Task: estimate the r2SCAN+U result for Rb2PuTa2O7 (space group I4/mmm).
Answer: mean Bader effective charge Q_B of Rb 0.85 e, mean Bader effective charge Q_B of Pu 1.93 e, mean Bader effective charge Q_B of Ta 2.87 e and mean Bader effective charge Q_B of O -1.34 e

Q: What does r2SCAN+rVV10 give for SrCaNiSi (space group R3m)?
A: The mean Bader effective charge Q_B of Sr is 1.06 e, the mean Bader effective charge Q_B of Ca is 0.86 e, the mean Bader effective charge Q_B of Ni is -0.99 e and the mean Bader effective charge Q_B of Si is -0.94 e.

Task: estimate the DFT-r2SCAN result for K6PbF8 (space group R-3).
Answer: mean Bader effective charge Q_B of K 0.88 e, mean Bader effective charge Q_B of Pb 1.53 e and mean Bader effective charge Q_B of F -0.85 e

Task: estimate the r2SCAN+U result for cubic Ba₂NiWO₆ (space group Fm3̄m).
Answer: mean Bader effective charge Q_B of Ba 1.60 e, mean Bader effective charge Q_B of Ni 1.38 e, mean Bader effective charge Q_B of W 3.13 e and mean Bader effective charge Q_B of O -1.29 e

Q: What does DFT-r2SCAN give for tetragonal UCoP₂ (space group P4/nmm)?
A: The mean Bader effective charge Q_B of U is 1.58 e, the mean Bader effective charge Q_B of Co is 0.04 e and the mean Bader effective charge Q_B of P is -0.81 e.

Q: What does DFT-r2SCAN give for ZrTaN (space group P4/nmm)?
A: The mean Bader effective charge Q_B of Zr is 1.83 e, the mean Bader effective charge Q_B of Ta is 0.10 e and the mean Bader effective charge Q_B of N is -1.93 e.

Q: What does DFT-r2SCAN give for Y3Rh7P2 (space group Cmmm)?
A: The mean Bader effective charge Q_B of Y is 1.77 e, the mean Bader effective charge Q_B of Rh is -0.69 e and the mean Bader effective charge Q_B of P is -0.24 e.

Task: estimate the r2SCAN+rVV10 result for rhombohedral SrCd₃Cl₈ (space group R3̄m).
Answer: mean Bader effective charge Q_B of Sr 1.62 e, mean Bader effective charge Q_B of Cd 1.22 e and mean Bader effective charge Q_B of Cl -0.66 e

Task: estimate the r2SCAN+rVV10 result for orthorhombic Ca₂SnSe₄ (space group Pbam).
Answer: mean Bader effective charge Q_B of Ca 1.50 e, mean Bader effective charge Q_B of Sn 1.40 e and mean Bader effective charge Q_B of Se -1.10 e

Task: estimate the DFT-r2SCAN result for Cu4AgZn5 (space group P4/mmm).
Answer: mean Bader effective charge Q_B of Cu -0.18 e, mean Bader effective charge Q_B of Ag -0.25 e and mean Bader effective charge Q_B of Zn 0.19 e

Q: What does r2SCAN+rVV10 give for SbOF (space group Pnma)?
A: The mean Bader effective charge Q_B of Sb is 2.07 e, the mean Bader effective charge Q_B of O is -1.28 e and the mean Bader effective charge Q_B of F is -0.79 e.

Q: What does DFT-r2SCAN give for K3ReO4 (space group I-42m)?
A: The mean Bader effective charge Q_B of K is 0.85 e, the mean Bader effective charge Q_B of Re is 2.13 e and the mean Bader effective charge Q_B of O is -1.17 e.

Q: What does DFT-r2SCAN give for Y3GeN2 (space group P63/mmc)?
A: The mean Bader effective charge Q_B of Y is 1.79 e, the mean Bader effective charge Q_B of Ge is -1.36 e and the mean Bader effective charge Q_B of N is -2.01 e.

Q: What does DFT-r2SCAN give for tetragonal ScPd₈ (space group I4/mmm)?
A: The mean Bader effective charge Q_B of Sc is 1.67 e and the mean Bader effective charge Q_B of Pd is -0.21 e.

Task: estimate the r2SCAN+U result for monoclinic perovskite LaVO₃.
Answer: mean Bader effective charge Q_B of La 2.13 e, mean Bader effective charge Q_B of V 1.93 e and mean Bader effective charge Q_B of O -1.35 e

Task: estimate the DFT-r2SCAN result for ThCr2Si2-type SrCo₂P₂.
Answer: mean Bader effective charge Q_B of Sr 1.42 e, mean Bader effective charge Q_B of Co 0.12 e and mean Bader effective charge Q_B of P -0.83 e

Task: estimate the r2SCAN+rVV10 result for tetragonal Rb₂BaPa₂S₇ (space group I4/mmm).
Answer: mean Bader effective charge Q_B of Rb 0.84 e, mean Bader effective charge Q_B of Ba 1.59 e, mean Bader effective charge Q_B of Pa 2.33 e and mean Bader effective charge Q_B of S -1.13 e

Q: What does DFT-r2SCAN give for Sc5ZrPd4 (space group P4/mmm)?
A: The mean Bader effective charge Q_B of Sc is 1.49 e, the mean Bader effective charge Q_B of Zr is -0.82 e and the mean Bader effective charge Q_B of Pd is -1.65 e.

Task: estimate the r2SCAN+U+rVV10 result for TaVI6 (space group P-31m).
Answer: mean Bader effective charge Q_B of Ta 1.66 e, mean Bader effective charge Q_B of V 1.22 e and mean Bader effective charge Q_B of I -0.48 e

Q: What does DFT-r2SCAN give for monoclinic RbEu(SO₄)₂ (space group C2/c)?
A: The mean Bader effective charge Q_B of Rb is 0.92 e, the mean Bader effective charge Q_B of Eu is 2.23 e, the mean Bader effective charge Q_B of S is 4.08 e and the mean Bader effective charge Q_B of O is -1.41 e.

Q: What does DFT-r2SCAN give for tetragonal Mg₂Zn₂Al (space group P4/mbm)?
A: The mean Bader effective charge Q_B of Mg is 1.53 e, the mean Bader effective charge Q_B of Zn is -1.64 e and the mean Bader effective charge Q_B of Al is 0.21 e.

Task: estimate the DFT-r2SCAN result for rhombohedral Ca₃Pt₇Si₂ (space group R3̄m).
Answer: mean Bader effective charge Q_B of Ca 1.44 e, mean Bader effective charge Q_B of Pt -1.04 e and mean Bader effective charge Q_B of Si 1.47 e

Q: What does DFT-r2SCAN give for tetragonal La₄Ge₂Bi (space group I4̄2d)?
A: The mean Bader effective charge Q_B of La is 1.36 e, the mean Bader effective charge Q_B of Ge is -1.90 e and the mean Bader effective charge Q_B of Bi is -1.62 e.

Q: What does DFT-r2SCAN give for La2Ni4InP3 (space group P-4m2)?
A: The mean Bader effective charge Q_B of La is 1.53 e, the mean Bader effective charge Q_B of Ni is -0.17 e, the mean Bader effective charge Q_B of In is 0.29 e and the mean Bader effective charge Q_B of P is -0.89 e.

Task: estimate the DFT-r2SCAN result for MgCu2Ag (space group Pmmn).
Answer: mean Bader effective charge Q_B of Mg 1.59 e, mean Bader effective charge Q_B of Cu -0.42 e and mean Bader effective charge Q_B of Ag -0.75 e

Q: What does r2SCAN+rVV10 give for Tl2NbCl6 (space group I4/mmm)?
A: The mean Bader effective charge Q_B of Tl is 0.80 e, the mean Bader effective charge Q_B of Nb is 2.19 e and the mean Bader effective charge Q_B of Cl is -0.63 e.

Q: What does DFT-r2SCAN give for YScPtAg (space group P4mm)?
A: The mean Bader effective charge Q_B of Y is 1.66 e, the mean Bader effective charge Q_B of Sc is 1.62 e, the mean Bader effective charge Q_B of Pt is -1.96 e and the mean Bader effective charge Q_B of Ag is -1.33 e.

Q: What does DFT-r2SCAN give for orthorhombic Sr₄CaPd₂ (space group Ima2)?
A: The mean Bader effective charge Q_B of Sr is 1.00 e, the mean Bader effective charge Q_B of Ca is 0.43 e and the mean Bader effective charge Q_B of Pd is -2.21 e.

Task: estimate the r2SCAN+rVV10 result for orthorhombic BaHo₂S₄ (space group Pnma).
Answer: mean Bader effective charge Q_B of Ba 1.48 e, mean Bader effective charge Q_B of Ho 1.98 e and mean Bader effective charge Q_B of S -1.36 e

Task: estimate the r2SCAN+rVV10 result for BaZnBi2 (space group I4/mmm).
Answer: mean Bader effective charge Q_B of Ba 1.25 e, mean Bader effective charge Q_B of Zn 0.22 e and mean Bader effective charge Q_B of Bi -0.73 e

Q: What does DFT-r2SCAN give for cubic ScTiZn₂ (space group Fm3̄m)?
A: The mean Bader effective charge Q_B of Sc is 1.44 e, the mean Bader effective charge Q_B of Ti is 0.97 e and the mean Bader effective charge Q_B of Zn is -1.20 e.

Task: estimate the DFT-r2SCAN result for MnCu6Zn2 (space group C2/m).
Answer: mean Bader effective charge Q_B of Mn 0.60 e, mean Bader effective charge Q_B of Cu -0.14 e and mean Bader effective charge Q_B of Zn 0.12 e